DFT results

reaction Ni(iPr-amd)2* → Ni(CH3CH(CH3)NC(CH3)NC(CH3)CH3)(iPr-amd)* + H* on Al/Ni-terminated NiAl(110) precovered with 2.4 CH3 per nm², 1.64 nm² cell, iPr-amd: N,N'-diisopropylacetamidinate by optB88-vdW//rev-vdW-DF2 (remark: the same calculation in rev-vdW-DF2 missed its lab check on clean surfaces' barriers; the surface itself rearranges) → apparent activation barrier, referenced to the gas-phase reactant -1.44 eV
a-InGaZnO (In:Ga:Zn = 5:1:3), O atom (bonded to 4 In; 2.54 Å from the defect) at an O vacancy holding one H (charge +1; as H on metal; the missing O was bonded to 3 In and 1 Zn; nearest metals Zn at 1.8 Å, In at 2.2 Å, In at 2.3 Å, In at 2.5 Å and In at 3.6 Å) by LAK on r2SCAN geometries (remark: such values missed their lab check; a learned potential made the glass) → nuclear quadrupole coupling constant C_Q of ¹⁷O 2.47 MHz
clean silicon (001) surface with a 2×1 reconstruction, reaction AsH3(g) → AsH2* + H* (dissociative adsorption; AsH2 goes to the Si atom and H to the Sb atom) at the two atoms of one dimer (bare Si and bare Sb), lateral cell area of 2.36 nm² by rev-vdW-DF2//r2SCAN+rVV10 (remark: not checked against measurements) → ΔE_rxn from the separated reactants to the product -0.67 eV, best-site reaction energy, separated reactants to product (best of the sites found) -0.86 eV
am-InGaZnO4, O atom (bonded to 1 In, 1 Ga and 1 Zn; 3.79 Å from the defect) at an O vacancy holding one H (charge +1; as H on metal; the missing O was bonded to 2 In and 1 Ga; nearest metals Ga at 1.9 Å, In at 2.1 Å, In at 2.7 Å, In at 3.5 Å and In at 3.6 Å) by DFT (r2SCAN) (remark: such values missed their lab check; a learned potential made the glass) → nuclear quadrupole coupling constant C_Q of ¹⁷O 4.77 MHz, EFG asymmetry parameter η 0.47
diamond cubic elemental silicon, C_{i}-H_{i} pair, charge -1, C1 symmetry, local vibrational mode: the highest of 6, mainly a stretch of C-H by HSE06 at r2SCAN's lattice → harmonic wavenumber for a supercell of 64 lattice sites with single-k-point sampling 2930 cm⁻¹
a-SiO2 (4.1 Si-CH3/nm²), reaction HfCl4 → HfCl3* + Cl*, 1.45 nm² slab cell, gas phase at 10 Pa by transition-state theory on optB88-vdW//r2SCAN+rVV10 (remark: r2SCAN+rVV10 missed its lab check on sticking probabilities; an unconfirmed saddle; may include the release of crowding strain; one patch of a glass that a learned potential made; the slab may have a lower form; with estimated vibrations) → common logarithm of the forward reaction rate coefficient (per second, from the adsorbed state) at 250 °C -5.0
cubic boron nitride, B_{i}, charge +2, spin 1/2, about C3v symmetry, nucleus: N with 5 B at 1.48 to 1.71 Å, 1.48 Å from the atom with the most spin, mean of 3 alike by hybrid DFT (HSE06) (remark: this charge is never the stable one) → net p-electron spin within the atom's projector augmented-wave sphere 0.017 electrons
non-crystalline Ga-Zn oxide of metal composition Ga:Zn = 2:1, Ga atom (neighbours O at 1.84, 1.86 and 1.88 Å; nearest metal Zn at 2.62 Å; 2.4 Å from the defect) with the most spin in its sphere at an O vacancy holding one H (charge 0; as H on metal; the missing O was bonded to 2 Ga and 1 Zn; nearest metals Zn at 1.8 Å, Ga at 1.8 Å, Ga at 2.4 Å, Ga at 3.0 Å and Ga at 3.3 Å) by LAK on r2SCAN geometries (remark: a learned potential made the glass; this form is never the stable one in HSE06) → s-orbital spin population in the atom's PAW sphere 0.091 electrons, α minus β p-electron population in the atom's PAW sphere 0.095 electrons, d-orbital spin population in the atom's PAW sphere 0.014 electrons